{"formula": "Na2ZnSi5", "sg": "No. 122", "xc": "GGA-PBE", "energy of formation [eV/atom]": 0.0}
{"formula": "ThBC", "sg": "Cmcm", "xc": "r²SCAN+rVV10, from the Fermi surface", "mean plasma frequency [eV]": 4.15}
{"formula": "Sr8H8I5Br3", "sg": "P4mm", "xc": "r²SCAN+rVV10", "volume [Å³/atom]": 24}
{"formula": "Na4Al3Si3O12(NO3)", "sg": "No. 37", "xc": "r²SCAN", "volume [Å³/atom]": 14}